DFT results

When Ge1 Se4 Sn1 [No. 112] is calculated with r2SCAN+rVV10, the average partial charge on tin by Bader partitioning is 1.27 e, the average partial charge on germanium by Bader partitioning is 1.01 e and the average partial charge on selenium by Bader partitioning is -0.57 e.
When Ga2 Ni3 Pt1 [No. 65] is calculated with DFT-r2SCAN, the CIELAB lightness L* is 81, the color coordinate a* is -1, the colour coordinate b* is 11 and the C* value in CIELAB color space is 11.